Compound	Space group	Case	Functional	Result
Au$_{2}$Nb	P6/mmm, hexagonal	under 3 GPa pressure	DFT-PBEsol	density of states within about 0.2 eV of the Fermi level 0.303 states/eV per atom; shear modulus (Hill average) 83.01 GPa; Young's modulus (Hill average) 221.6 GPa; elastic constant C11 366.4 GPa; elastic constant C12 186.7 GPa; elastic constant C13 110.6 GPa
Sc3BPb	Pm-3m	+4.5% shear strain between [110] and [001]	DFT-PBE	density of states within about 0.2 eV of the Fermi level 0.280 states/eV per atom; energy relative to the unstrained cell 7.645 meV/atom; shear stress 2.643 GPa